cubic CdO2
functional: r2SCAN
rms vibrational amplitude of cadmium along a single axis at T = 0 K: 0.038 Å
rms vibrational amplitude of oxygen along a single axis at T = 0 K: 0.059 Å

wolframite-type TaScO4
functional: r2SCAN
rms vibrational amplitude of scandium along a single axis at T = 0 K: 0.041 Å
rms vibrational amplitude of tantalum along a single axis at T = 0 K: 0.027 Å
rms vibrational amplitude of oxygen along a single axis at T = 0 K: 0.054 Å

BiMg3Sb (P3m1, trigonal)
functional: r2SCAN+rVV10
rms vibrational amplitude of magnesium along a single axis at T = 0 K: 0.067 Å
rms vibrational amplitude of bismuth along a single axis at T = 0 K: 0.039 Å
rms vibrational amplitude of antimony along a single axis at T = 0 K: 0.043 Å

Nd2NiO4 (P42/ncm)
functional: r2SCAN+U
rms vibrational amplitude of neodymium along a single axis at T = 0 K: 0.032 Å
rms vibrational amplitude of nickel along a single axis at T = 0 K: 0.038 Å
rms vibrational amplitude of oxygen along a single axis at T = 0 K: 0.059 Å

κ-Ga2O3 (Pna21, orthorhombic)
functional: r2SCAN
rms vibrational amplitude of gallium along a single axis at T = 0 K: 0.036 Å
rms vibrational amplitude of oxygen along a single axis at T = 0 K: 0.053 Å

hexagonal LaCl3 (P63/m, hexagonal)
functional: r2SCAN+rVV10
rms vibrational amplitude of lanthanum along a single axis at T = 0 K: 0.037 Å
rms vibrational amplitude of chlorine along a single axis at T = 0 K: 0.056 Å

YScW2N6 (C2/c)
functional: r2SCAN
rms vibrational amplitude of yttrium along a single axis at T = 0 K: 0.036 Å
rms vibrational amplitude of scandium along a single axis at T = 0 K: 0.042 Å
rms vibrational amplitude of tungsten along a single axis at T = 0 K: 0.027 Å
rms vibrational amplitude of nitrogen along a single axis at T = 0 K: 0.057 Å

TiMgTeO6 (P-31c, trigonal)
functional: r2SCAN
rms vibrational amplitude of magnesium along a single axis at T = 0 K: 0.055 Å
rms vibrational amplitude of titanium along a single axis at T = 0 K: 0.041 Å
rms vibrational amplitude of tellurium along a single axis at T = 0 K: 0.030 Å
rms vibrational amplitude of oxygen along a single axis at T = 0 K: 0.053 Å

Rh2Rb3Br9 (P63/mmc, hexagonal)
functional: r2SCAN+rVV10
rms vibrational amplitude of rubidium along a single axis at T = 0 K: 0.060 Å
rms vibrational amplitude of rhodium along a single axis at T = 0 K: 0.038 Å
rms vibrational amplitude of bromine along a single axis at T = 0 K: 0.052 Å

IrCrFeO6 (P-31c, trigonal)
functional: r2SCAN+U
rms vibrational amplitude of iron along a single axis at T = 0 K: 0.041 Å
rms vibrational amplitude of chromium along a single axis at T = 0 K: 0.039 Å
rms vibrational amplitude of iridium along a single axis at T = 0 K: 0.026 Å
rms vibrational amplitude of oxygen along a single axis at T = 0 K: 0.052 Å

MoSBr (F-43m, cubic)
functional: r2SCAN
rms vibrational amplitude of molybdenum along a single axis at T = 0 K: 0.033 Å
rms vibrational amplitude of sulfur along a single axis at T = 0 K: 0.046 Å
rms vibrational amplitude of bromine along a single axis at T = 0 K: 0.042 Å

α-Mg3Sb2
functional: r2SCAN+rVV10
rms vibrational amplitude of magnesium along a single axis at T = 0 K: 0.067 Å
rms vibrational amplitude of antimony along a single axis at T = 0 K: 0.042 Å

GaCo2Ta2Sb (I-42d, tetragonal)
functional: r2SCAN
rms vibrational amplitude of tantalum along a single axis at T = 0 K: 0.027 Å
rms vibrational amplitude of cobalt along a single axis at T = 0 K: 0.035 Å
rms vibrational amplitude of gallium along a single axis at T = 0 K: 0.037 Å
rms vibrational amplitude of antimony along a single axis at T = 0 K: 0.030 Å

CuAu-type InMg
functional: r2SCAN
rms vibrational amplitude of magnesium along a single axis at T = 0 K: 0.068 Å
rms vibrational amplitude of indium along a single axis at T = 0 K: 0.045 Å

Al3Fe (P42/mnm, tetragonal)
functional: r2SCAN
rms vibrational amplitude of iron along a single axis at T = 0 K: 0.036 Å
rms vibrational amplitude of aluminum along a single axis at T = 0 K: 0.052 Å

NaGaTe2 (I4/mcm)
functional: r2SCAN+rVV10
rms vibrational amplitude of sodium along a single axis at T = 0 K: 0.091 Å
rms vibrational amplitude of gallium along a single axis at T = 0 K: 0.047 Å
rms vibrational amplitude of tellurium along a single axis at T = 0 K: 0.043 Å